Simulation summary

Calculations on wz-Al0.67Sc0.33N with a cation-site Ga concentration of 16.7% ((0001) thin film under -1% biaxial strain, one quasirandom Al24Sc16Ga8N48 supercell) with r2SCAN+rVV10 (remark: not checked against measurements) yield an a-axis lattice parameter of 3.237 Å and a c-axis lattice constant of 5.108 Å.